DFT results

compound  symmetry  functional  remark  result
CsTlO  C2/m  G0W0 with spin-orbit coupling  -  calculated VBM–CBM gap 2.72 eV
CaY₃  Pm3̄m  r2SCAN+rVV10  the magnetic order is undecided  maximum on-site magnetic moment 0.47 μB; μ_0M 0.00 T; magnitude of the spin polarization at the Fermi level 0.0 %; ferromagnetic stabilization energy relative to the lowest competing magnetic order -3.5 meV per magnetic atom